CrPTe3 (#12), +2% biaxial strain in the (001) plane, other dimensions held / LDA / density of states within about 0.2 eV of the Fermi level: 0.376 states/eV per atom / spin polarisation near the Fermi level: -1.42 % / largest spin moment on one atom: 3.304 μB